{"formula": "corundum (Al2O3)", "case": "Ni_i defect, charge +3, spin 1/2, about Ci symmetry, nucleus: Al with 6 O at 1.82 to 2.06 Å, 3.72 Å from the atom with the most spin, mean of 2 alike", "xc": "DD-PBE0 on HSE06 geometries", "remark": "the isotropic part lacks core polarization", "isotropic ²⁷Al HFCC [MHz]": 2.37, "axial part b of the aluminum-27 hyperfine interaction (A∥ = A_iso + 2b) [MHz]": 0.89}
{"formula": "w-AlN", "case": "V_N-Ga_Al associate, charge +2, spin 1/2, about Cs symmetry, nucleus: Al with 4 N at 1.88 to 1.89 Å, 3.13 Å from the atom with the most spin", "xc": "r²SCAN on HSE06 geometries", "remark": "the isotropic part lacks core polarization", "isotropic ²⁷Al HFCC [MHz]": 11.6, "axial part b of the aluminum-27 hyperfine interaction (A∥ = A_iso + 2b) [MHz]": 0.34}